PBEsol on HSE06 geometries predicts that an indium-for-tin substitution complexed with a niobium-for-tin substitution in rutile SnO₂ in P4₂/mnm (charge +1, spin 1/2, about Cs symmetry, nucleus: Sn with 6 O at 2.06 to 2.08 Å, 3.7 Å from the atom with the most spin) (remark: the isotropic part lacks core polarization) has an a_iso(¹¹⁹Sn) of 27.7 MHz and a ¹¹⁹Sn dipolar hyperfine coupling T (A∥ = a_iso + 2T) of -0.28 MHz.